Calculated properties

4H-silicon carbide, pair made of a sulfur dopant on a carbon site and a vacancy on the carbon sublattice, 4H polytype, charge +1, spin 1/2, on the hexagonal site of C and the quasi-cubic site of C, about Cs symmetry, nucleus: Si with 2 C at 2.01 Å, 1 Si at 2.33 Å and 1 S at 2.44 Å, 2.66 Å from the atom with the most spin | PBEsol on HSE06 geometries | Voronoi atomic spin population ρ 0.121 electrons